DFT results

bixbyite In₂O₃, Zr_{In}-Mg_{In} associate, charge +1, spin 1/2, on the In site with 6 O at a mean 2.18 Å and the In site with 6 O at a mean 2.19 Å, about C1 symmetry, nucleus: In with 6 O at 2.12 to 2.29 Å, 2.29 Å from the atom with the most spin by DD-PBE0 on HSE06 geometries (remark: the isotropic part lacks core polarization) -> Fermi contact hyperfine parameter a of ¹¹⁵In -49.1 MHz, axial component of the ¹¹⁵In hyperfine tensor, (A∥ − a_iso)/2 -2.22 MHz
zinc-blende InP (space group F4̄3m, no. 216), Si_{P} defect, charge 0, spin 1/2, about Cs symmetry, nucleus: In with 3 P at 2.55 to 2.59 Å and 1 Si at 2.56 Å, 2.56 Å from the atom with the most spin, mean of 2 alike by DFT-HSE06 (remark: sensitive to the k-mesh; the isotropic part lacks core polarization) -> Fermi contact hyperfine parameter a of ¹¹⁵In -56.5 MHz, axial component of the ¹¹⁵In hyperfine tensor, (A∥ − a_iso)/2 10.5 MHz